First-principles data

## LaF3 surface with (0001) orientation, reaction La* + 3 F* + PEt3(g) → La vacancy + LaF3(PEt3)(g) at a top La atom (originally bonded to 9 F), cell area 1.33 nm²
rev-vdW-DF2//r²SCAN+rVV10 results
remark: not checked against measurements
total reaction energy per atom removed: 4.41 eV

## Ge-Ge + O complex at a regular bond near the nitrided GeO2/Ge(001) interface, at a depth of 1.1 Å in the Ge from interface 2
HSE06 results
remark: one site in one model; the defect moves or rebonds away from this site; not checked against measurements
passivation energy relative to O2 molecules (negative if exothermic) with the Fermi level at Ge midgap: -2.07 eV
passivation reaction energy (negative if exothermic) from H2O, releasing H2, Fermi level at mid-gap of Ge: 0.55 eV

## Si3H8* + Br* → SiH3SiH2SiH2* + HBr* on Si-terminated Mo3Si(110) with a Br precoverage of 7.4 per nm², A = 1.35 nm²
r²SCAN+rVV10//rev-vdW-DF2 results
remark: not checked against measurements; it may split as it lands
energy change of the surface reaction, each species adsorbed on its own: 0.41 eV

## bond scission in TaI5* yielding TaI4* + I* on Al-terminated Al3Ta(110) after adsorption of an additional 17.2 Al atoms nm⁻², A = 1.4 nm²
harmonic transition-state theory on optB88-vdW//rev-vdW-DF2 results
remark: the same calculation in rev-vdW-DF2 missed its lab check on clean surfaces' barriers; the surface itself rearranges; may be too fast, as any rise to the separated fragments isn't counted
log10 of the forward rate constant in s⁻¹ at 200 °C: 9.8
log10 of the forward rate constant in s⁻¹ at 300 °C: 10.2
log10 of the forward rate constant in s⁻¹ at 400 °C: 10.5

## aqueous-phase hydrolysis by H2O of the Si–O bond of the SiO_xN_y model cluster Si(OH)3-OSi(NH2)3, neat H₂O, 3 added explicit H₂O, associative route other than the lowest-lying one located
PBE0-D3(BJ)/SMD//B3LYP-D4 results
remark: this method missed its lab check
largest free energy barrier at 25 °C measured from the reactants or any preceding minimum: 78.9 kJ/mol

## N dangling bond (backed by two Ga and one Al) near the interface of Si3N4 on the polar faces of Al0.25Ga0.75N, 1.0 Å into the Al0.25Ga0.75N from interface 2, the N face, (000-1), of Al0.25Ga0.75N against Si3N4, total charge 0, reaction: N-H → bare N + H on a nearby anion
r²SCAN + transition-state theory with a kT/h prefactor results
remark: one path at one site in one model; the bonds that change differ from those named; not checked against measurements
log10(kf/s⁻¹) with zero-point energy correction at 125 °C: 6.2
log10(kf/s⁻¹) with zero-point energy correction at 400 °C: 9.1
zero-point-corrected log10 of the reverse reaction rate in s⁻¹ at 125 °C: -0.7
zero-point-corrected log10 of the reverse reaction rate in s⁻¹ at 400 °C: 5.1

## IrSi (Pnma), vacancy-assisted osmium migration, Ir-site species + V_Ir pair, cell setting b < a < c, chemical-potential range cut off by elemental precipitation or spontaneous vacancies, stability against other compounds not imposed
RPBE on r²SCAN geometries results
remark: the same calculation in r2SCAN missed its lab check; an upper bound; diffusion in real samples may be far faster
Ea for diffusion, equilibrium cv, Ir-rich: 4.33 eV
Ea for diffusion, equilibrium cv, Si-rich: 3.01 eV

## acetic acid adsorbed on bare diamond(100), with symmetric dimers (2×1), intact molecule, surface coverage 0.99 nm^-2
r²SCAN+rVV10 results
remark: a lower magnetic state wasn't used; at best metastable, as a reacted form is lower in r2SCAN+rVV10
deformation energy of the surface: 0.75 eV
ΔE_def of the adsorbate: 3.18 eV
interaction energy (E_int) of the distorted fragments, adsorbate and surface: -5.95 eV
E_ads,nl (nonlocal dispersion part of the adsorption energy): -0.36 eV

## reaction H2* → 2 H* on Al/Sc-terminated Al3Sc(111) precovered with 16.4 Al per nm², A = 1.16 nm²
optB88-vdW//rev-vdW-DF2 results
remark: the same calculation in rev-vdW-DF2 missed its lab check on clean surfaces' barriers; the surface itself rearranges
Ea of the reverse step, with the products adsorbed apart as the reference: 1.72 eV

## rock salt Al0.67Sc0.33N with Zn on 2.08% of the cation sites and Si on 2.08% of the cation sites, stress-free, one quasi-random Al30Sc16SiZnN48 cell
r²SCAN+rVV10 results
mean qB(Al): 2.52 e
mean qB(Sc): 1.89 e
mean qB(Zn): 1.16 e
mean qB(Si): 3.09 e
mean qB(N): -2.30 e

## In-Ga-Zn oxide (amorphous, 3:1:2 metal atomic ratio), O atom (bonded to 3 In and 1 Zn; 2.90 Å from the defect) at an O vacancy with one H 4.0 Å away (charge -1; as H on metal; the missing O was bonded to 2 In and 2 Zn; the metals nearest to the vacant site are In at 1.3 Å, In at 1.7 Å, In at 2.8 Å, Zn at 3.8 Å and Ga at 3.8 Å)
r2SCAN results
remark: not checked against measurements; a learned potential made the glass; metals trap two of the electrons, and in HSE06 such forms are almost never as stable as charge +1; without the cell's charged background, about 0.2 eV higher per unit of positive charge; with the core hole its sign may differ
O 1s binding energy shift in the initial-state approximation, relative to the O mean in the pristine film: -0.28 eV
initial-state O 1s core-level binding energy shift relative to the same atom in the defect-free structure: 0.10 eV

## MnCl2 surface with (10-14) orientation, reaction Mn(C2H5)* + Cl* → Mn vacancy + MnCl(C2H5)(g) at a top Mn atom (originally bonded to 5 Cl), cell area 1.58 nm²
HSE06-D3(BJ)//r²SCAN+rVV10 results
remark: not checked against measurements
desorption energy (E_des) of the etch product: 2.47 eV

## non-crystalline In-Zn oxide of metal composition In:Zn = 1:3, Zn atom (bonded to 4 O; 2.72 Å from the defect) at interstitial H (charge -1; as a hydroxyl; nearest metals In at 2.5 Å, Zn at 2.5 Å, Zn at 2.6 Å, Zn at 2.6 Å and Zn at 2.7 Å)
HSE06 on r²SCAN geometries results
remark: such values missed their lab check; a learned potential made the glass; it may ionize in a larger cell; metals trap two of the electrons, and in HSE06 such forms are almost never as stable as charge +1; includes a lasting rearrangement of the glass
C_Q (e²qQ/h) of ⁶⁷Zn: 20.3 MHz

## protonolysis reaction AlH(CH3)2(g) + PH3(g) → AlH(CH3)(PH2)(g) + CH4(g)
PW6B95-D3(BJ)//ωB97X-D3(BJ) results
ΔrH(298 K): -52.7 kJ/mol

## gaseous GeMe3(StBu), name: (tert-butanethiolato)trimethylgermane
G0W0@ωB97X-D3(BJ)//ωB97X-D3(BJ) results
remark: not checked against measurements
binding energy of occupied level 15 counted down from the HOMO, degenerate levels counted once: 21.4 eV
binding energy of occupied level 16 counted down from the HOMO, degenerate levels counted once: 21.9 eV
binding energy of occupied level 17 counted down from the HOMO, degenerate levels counted once: 22.4 eV
binding energy of occupied level 18 counted down from the HOMO, degenerate levels counted once: 23.0 eV
binding energy of occupied level 19 counted down from the HOMO, degenerate levels counted once: 26.2 eV

## silicon-doped wurtzite AlN (6.25% of the cation sites) with 2.08% compensating cation vacancies, (0001) layer under equibiaxial strain of -2%, one Al44Si3N48 special quasi-random cell, domain-wall-free polarity inversion through the h-BN-like layered structure
r²SCAN+rVV10 results
V‡ per cation site: 18.22 Å³
c/a ratio at the saddle point: 1.508
calculated E_gap (at the transition state): 4.0 eV

## In-Ga-Zn oxide (amorphous, 1:4:1 metal atomic ratio), Ga atom (neighbours O at 1.83, 1.89 and 1.94 Å; H at 1.52 Å; nearest metal Ga at 3.11 Å; 1.52 Å from the defect) at an O vacancy holding one H (charge -1; as H on metal; the missing O was bonded to 1 In and 2 Ga; nearest metals In at 1.7 Å, Ga at 1.9 Å, Ga at 1.9 Å, Ga at 3.2 Å and Ga at 3.6 Å)
r2SCAN results
remark: such values missed their lab check; a learned potential made the glass; metals trap two of the electrons, and in HSE06 such forms are almost never as stable as charge +1
C_Q(⁷¹Ga): -26.2 MHz
η (EFG): 0.46

## gas-phase reaction SiF2(CH3)(N(CH3)2) + HF → SiF3N(CH3)2 + CH4
transition-state theory with Eckart tunneling on PW6B95-D3(BJ)//ωB97X-D3(BJ) results
remark: the same calculation in ωB97M-V missed its lab check on rates
log₁₀ of the second-order rate constant (cm³ molecule⁻¹ s⁻¹) in the infinite-pressure limit at 100 °C: -31.8
log₁₀ of the second-order rate constant (cm³ molecule⁻¹ s⁻¹) in the infinite-pressure limit at 200 °C: -28.1
log₁₀ of the second-order rate constant (cm³ molecule⁻¹ s⁻¹) in the infinite-pressure limit at 300 °C: -25.7
log₁₀ of the second-order rate constant (cm³ molecule⁻¹ s⁻¹) in the infinite-pressure limit at 400 °C: -23.9

## non-crystalline In-Ga oxide of metal composition In:Ga = 1:2, In atom (bonded to 6 O; to 5 O without the defect; 3.38 Å from the defect) at an O vacancy with one H 3.6 Å away (charge -1; as H on metal; the missing O was bonded to 1 In and 2 Ga; the metals nearest to the vacant site are In at 1.5 Å, Ga at 1.7 Å, In at 2.5 Å, Ga at 3.0 Å and Ga at 3.3 Å)
r2SCAN results
remark: not checked against measurements; a learned potential made the glass; metals trap two of the electrons, and in HSE06 such forms are almost never as stable as charge +1; without the cell's charged background, about 0.2 eV higher per unit of positive charge; with the core hole its sign may differ
In 1s binding energy shift in the initial-state approximation, relative to the In mean in the pristine film: 0.38 eV
initial-state In 1s core-level binding energy shift relative to the same atom in the defect-free structure: 0.27 eV

## subsurface interstitial O under the Al-terminated RuAl(100) surface, the most weakly bound atom of an adsorbed layer of 9.8 O atoms/nm² (7 per cell), with the others left on the surface, most stable site 2.15 to 4.3 Å deep
r²SCAN+rVV10 on rescaled rev-vdW-DF2 geometries results
remark: the same calculation in rev-vdW-DF2 missed its lab check on pure metals; the layer reconstructs the surface, and other reconstructions may be lower
energy relative to the adsorbed state O*: 2.68 eV

## OH/H-terminated GaN(10-10) (OH on every top Ga, H on every top N) with 1.0 HCl nm⁻² adsorbed, reaction HCl(g) → HCl(surface, split or whole), cell area 0.99 nm²
RPBE//r²SCAN+rVV10 results
remark: not checked against measurements; a rebuilt layer, which a real surface needn't reach
mean energy change of the reaction on going from zero to this coverage: -1.16 eV

## an O vacancy near the interface of amorphous Al2O3 on ZnO(11-20), 2.1 Å into the amorphous Al2O3 from interface 1, at a site bonded to 3 Al
TASK results
remark: one site in one model; one charge is only metastable; a charge may be bound only by the small cell; the same calculation in HSE06 missed its lab check
+1/0 trap level above the ZnO valence band edge: 2.54 eV

## gas-phase dissociative ionization e⁻ + NbHEt4 → NbEt4⁺ (rearranged) + H + 2 e⁻
r²SCAN-D4//ωB97X-D3(BJ) results
remark: not checked against measurements
thermochemical threshold at 0 K: 7.92 eV

## hydroxylated monoclinic ZrO2(001) slab carrying 7.5 bridging OH groups per square nanometer, band of the O-H stretch of weakly hydrogen-bonded OH bonded to two Zr (one mode per cell) at the reacting site after the step O-H* + MoO2Cl2 → O-MoO2Cl* + HCl, simulation cell of 1.1 nm²
rev-vdW-DF2 results
remark: such values missed their lab check in r2SCAN+rVV10; the product may have lower forms
harmonic frequency: 3579 1/cm

## In-Ga-Zn oxide (amorphous, 2:3:1 metal atomic ratio), O atom (bonded to 2 In, 1 Ga and 1 Zn; to 2 In and 1 Zn without the defect; 3.85 Å from the defect) at an O vacancy with one H 4.2 Å away (charge -1; as H on metal; the missing O was bonded to 2 In and 2 Ga; the metals nearest to the vacant site are In at 1.6 Å, Zn at 1.8 Å, Ga at 1.9 Å, Ga at 3.1 Å and Ga at 3.6 Å)
r2SCAN results
remark: not checked against measurements; a learned potential made the glass; it may ionize in a larger cell; metals trap two of the electrons, and in HSE06 such forms are almost never as stable as charge +1; without the cell's charged background, about 0.2 eV higher per unit of positive charge; with the core hole its sign may differ
O 1s binding energy shift in the initial-state approximation, relative to the O mean in the pristine film: -0.10 eV
initial-state O 1s core-level binding energy shift relative to the same atom in the defect-free structure: 0.09 eV

## [Hf(C3H4O3)(H2O)6]2+ cation in aqueous media, dodecahedral, singlet, ligand bound by 1 alcohol O and 1 carboxyl O; ligand, in any protonation state: L-lactate
B3LYP-D4/C-PCM with 12 explicit outer waters results
average hafnium–alcohol O bond length: 2.069 Å
mean Hf–O_carboxyl distance: 2.169 Å
mean Hf–O(aqua) distance: 2.268 Å
number of solute–H···OH₂ hydrogen bonds to the outer waters: 11
number of solute–outer water hydrogen bonds with the solute as acceptor: 2

## regular-density glassy SiO2 (structure created by bond switching), reaction Si-O + HBr → Si-Br + H-O of one molecule with one Si-O bond, at the TS for cleavage of one typical Si–O bond (length 1.61 Å, Si–O–Si angle 146°, Si center bound to 4 O, departing O to 2 Si)
r²SCAN+rVV10 results
remark: the glass is a bond-switching model; the attacked bond doesn't fully break
partial charge of the attacked silicon from Bader analysis: 3.20 e
Bader effective charge of the departing O atom: -1.54 e
partial charge (Bader) on the molecule's Br: -0.59 e
net Bader charge on the transferring H: 0.58 e

## system of one C atom and an unsupported 1H-WS2 monolayer with one vacant S site in its upper face
r²SCAN+rVV10 results
remark: r2SCAN+rVV10 missed the one such barrier measured; bonds of the sheet break open
ΔETS (permeation, pristine-sheet adatom reference): -0.04 eV

## perovskite BaZrO3 with 1 Zr replaced by In and 1 O by F in a supercell of 8 formula units, min-energy config. found, stress = 0, SG Pm, axes apc ≤ bpc ≤ cpc
r²SCAN+rVV10 results
remark: not checked against measurements; its symmetry isn't settled; includes local shifts around the defects
average polar displacement of Zr along a: 0.000 Å
mean polar off-centring of zirconium along the b axis: 0.000 Å
mean Zr polar displacement along the c axis: 0.021 Å

## outward diffusion of B at the Sc-terminated ScSi(010) surface, axes c < a < b, 1.7 B atoms/nm², from its most stable site 2.15 to 4.3 Å deep to that up to 2.15 Å deep
BEEF-vdW on rescaled rev-vdW-DF2 geometries results
remark: not checked against measurements; run without spin, though it may be magnetic; the saddle leads to a state with a displaced host atom; not the effective barrier, as the route passes a lower minimum that would trap the atom
saddle-point energy relative to the initial site, ZPE not included: 1.13 eV

## Al(acac) adsorbed on Al/Cu-terminated θ-CuAl2(101), acac: acetylacetonate
rev-vdW-DF2 results
d_max(Al-O) within the adsorbate: 1.83 Å
d_max(C-O) within the adsorbate: 1.52 Å

## grain-boundary diffusion of H along the (10-12)[1-210] symmetric tilt boundary of hcp Ru
r2SCAN results
remark: this method missed its lab check
E_seg relative to the most stable bulk Ru site (negative = bound): -0.09 eV